Computed values

When gallium orthoniobate (C2/m) is calculated with G0W0 with the Bethe-Salpeter equation (from r²SCAN), the G0W0-BSE energy of the first direct exciton is 4.81 eV and the computed binding energy of the exciton associated with the optical gap is 1.13 eV.

We ran r²SCAN+rVV10 on SrSn3Se4 (Cmmm) and found that its total magnetic moment per atom is 0.00 Bohr magnetons per atom.

When Hf₅Se (001) (C2/m) is calculated with r2SCAN, the surface energy per unit area is 0.91 J m-2.

When barium metaantimonate (P-31m) is calculated with HSE06 with spin-orbit coupling where it matters, over all directions, the average electron effective mass is 0.44 m0.

When ZrTi₅N₆ (131) (C2/m) is calculated with PET-MAD, on structures that it relaxed and DFT didn't (remark: on (131), O next to Zr, H to N and Zr), the dissociation barrier of adsorbed H₂O (MLIP, on MLIP-relaxed structures) is 0.43 eV and the transition-state energy ETS for dissociative adsorption of H₂O (ML force field for both relaxation and energies) is -0.36 eV.

When a neutral N vacancy defect (Vac_N) in Ti₈ON₃ (C2/m) (nitrogen chemical potential at its upper limit) is calculated with r2SCAN, the formation enthalpy is 4.32 eV.

When MgCdTeSe (R3m) is calculated with the study of doping limits (r²SCAN+rVV10, against HSE06's band edges), the n-type doping limit below the CBM is -0.129 eV and the p-type Fermi-level pinning energy above the valence-band maximum is -0.40 eV.

We ran r²SCAN+rVV10 on the (31-1) surface of Be2Ge2AsP3 (C2) (remark: may be polar) and found that its surface energy per unit area is 1.35 J m-2.